First-principles data

VASP (HSE06 on PBE+U geometries) run on lithium–oxygen complex in 20 nm thick Ga21In15N36 finished: barrier to non-radiative electron capture = 0.133 eV, log₁₀ of the SRH-limited carrier lifetime = -7.85 s
HSE06 configuration-coordinate curves, with band edges from PBE+U shifted to HSE06 run on calcium–phosphorus complex in 8 nm thick Ga19In17N36 finished: barrier to non-radiative electron capture = 0.114 eV
HSE06 configuration-coordinate curves, with band edges from PBE+U shifted to HSE06 run on Sr incorporated in a 10-nanometer Ga17In19N36 film finished: barrier to non-radiative electron capture = 0.0374 eV
HSE06 configuration-coordinate curves, with band edges from PBE+U shifted to HSE06 run on Ba in 4 nm of Ga23In13N36 finished: barrier to non-radiative electron capture = 0.0953 eV